{"compound": "SnGe3Si2N8", "space_group": "Pm", "method": "PBEsol", "lattice constant a [Å]": 7.973, "lattice constant b [Å]": 3.074, "lattice constant c [Å]": 8.077}
{"compound": "In2AlP3", "space_group": "P3m1", "system": "S substituting for P (next to 1 Al and 3 In), 1 in 12", "method": "PBE", "lattice constant a [Å]": 4.113, "lattice constant c [Å]": 10.10, "mean distance from the doped site to its 4 nearest neighbours [Å]": 2.586, "change in volume per atom [%]": 0.631}
{"compound": "Mo1 Ni1", "space_group": "P4/mmm, No. 123", "system": "tungsten on the molybdenum site, 12.5% W doping, +1.6% biaxial strain in the (001) plane", "method": "PBEsol", "lattice constant a [Å]": 2.649, "lattice constant c [Å]": 3.680, "mean distance from the doped site to its 12 nearest neighbours [Å]": 2.633, "change in volume per atom [%]": 0.097}
{"compound": "Al1 In1 N3 Y1", "space_group": "P3m1, No. 156", "method": "PBE", "lattice constant a [Å]": 3.263, "lattice constant c [Å]": 7.866}